Simulation summary

We ran r²SCAN+rVV10 on AlAgCsF6 (C2) and found that its enthalpy of formation is -2.81 eV/atom.
We ran r2SCAN on Y2C electride (R-3m) and found that its elastic tensor component C13 is 22.88 GPa, its elastic tensor component C33 is 115.7 GPa, its elastic tensor component C44 is 13.87 GPa, its Hill-averaged Poisson ratio is 0.297, its vL (polycrystal) is 4.879 km/s and its vt (polycrystal) is 2.620 km/s.
We ran r2SCAN on HgZnSe2 (Pmc21) and found that its crystal density is 6.792 g/cm3, its mean nearest-neighbor separation is 2.507 Å, its lattice parameter a is 4.148 Å, its lattice constant b is 7.267 Å, its cell length c is 6.876 Å and its average Se-site bond length (4 nearest neighbors) is 2.567 Å.
We ran r2SCAN on ordered SnS0.125Se0.375Te0.5 (R-3m) and found that its crystal density is 6.162 g/cm3, its mean nearest-neighbor separation is 3.027 Å, its lattice parameter a is 8.728 Å, its cell length c is 21.19 Å and its average Sn-site bond length (6 nearest neighbors) is 3.079 Å.